r²SCAN + T-matrix and Boltzmann transport predicts that silicon-site germanium (Ge_Si) in beta-Si3N4 (uncharged defects at 1E20/cm3, mean over crystal directions) (remark: this method missed its lab check; this method makes the pure crystal's conductivity far too high) has an added thermal resistivity at 300 K of 4.4 m K/kW.